First-principles data

Al2In4P3As3 (R3, no. 146) | PET-OMAD-S (machine-learned potential) | formation energy: -0.27 eV per atom
In2CdGeAs4 (I-42m, no. 121) | DFT-PBEsol | formation energy: -0.13 eV per atom
PtAlO4 (Pmmm) | BEEF-vdW | formation energy: -1.40 eV per atom
ZrHfCu4Te6 (Cm, no. 8) | DFT-PBEsol | formation energy: -0.49 eV per atom